Simulation summary

When tetragonal YAg2Zn2 in #139 (under biaxial strain of +2.4% in the (110) plane, other dimensions fixed) is calculated with r2SCAN-L, the density of states within about 0.2 eV of the Fermi level is 0.545 states/eV per atom.

We ran DFT (r2SCAN) on tetragonal NiCo2GeSi2 in #99 (with the lattice vectors of RuCo2GeSi2) and found that its density of states within about 0.2 eV of the Fermi level is 0.314 states/eV per atom, its spin polarisation near the Fermi level is 7.83 % and its largest spin moment on one atom is 0.966 μB.